First-principles data

We ran r²SCAN+rVV10 on Ga<sub>2</sub>Se<sub>5</sub> (Pnn2, #34) and found that its theoretical density is 4.97 g/cm³, its formation energy with respect to competing phases is 20 meV atom⁻¹ and its crystal binding energy relative to isolated atoms is 3.27 eV per atom.
We ran r2SCAN on NaLi2C12 (P6/mmm) and found that its theoretical density is 2.29 g/cm³, its formation energy with respect to competing phases is 57 meV atom⁻¹, its crystal binding energy relative to isolated atoms is 6.34 eV per atom and its total density of states (TDOS) at E<sub>F</sub> is 0.16 per eV per atom.
We ran r2SCAN on CGaNb<sub>2</sub> MAX phase and found that its theoretical density is 7.69 g/cm³, its formation energy with respect to competing phases is -16 meV atom⁻¹, its crystal binding energy relative to isolated atoms is 6.43 eV per atom and its total density of states (TDOS) at E<sub>F</sub> is 0.43 per eV per atom. In experiments on it, the density is 7.73 g/cm³ (theoretical density from lattice parameters).
When NiBeSi (Pnma) is calculated with r2SCAN, the theoretical density is 5.24 g/cm³, the crystal binding energy relative to isolated atoms is 4.66 eV per atom and the total density of states (TDOS) at E<sub>F</sub> is 0.137 per eV per atom.
We ran r2SCAN on K<sub>3</sub>S<sub>6</sub>ScY<sub>2</sub> (C2/m, #12) and found that its theoretical density is 2.95 g/cm³, its formation energy with respect to competing phases is 8 meV atom⁻¹ and its crystal binding energy relative to isolated atoms is 4.84 eV per atom.
When B<sub>2</sub>S<sub>4</sub>W (R3m, #160) is calculated with r²SCAN+rVV10, the theoretical density is 5.08 g/cm³, the formation energy with respect to competing phases is 13 meV atom⁻¹ and the crystal binding energy relative to isolated atoms is 5.42 eV per atom.
We ran r²SCAN+D4 on BiPo<sub>3</sub>Te<sub>2</sub> (P-3m1, #164) and found that its theoretical density is 8.63 g/cm³, its formation energy with respect to competing phases is 81 meV atom⁻¹ and its total density of states (TDOS) at E<sub>F</sub> is 0.78 per eV per atom.
We ran r2SCAN on Fe<sub>17</sub>Ga<sub>8</sub>Ta<sub>7</sub> (I4mm, #107) and found that its theoretical density is 10.90 g/cm³, its formation energy with respect to competing phases is 62 meV atom⁻¹, its crystal binding energy relative to isolated atoms is 5.06 eV per atom and its total density of states (TDOS) at E<sub>F</sub> is 0.37 per eV per atom.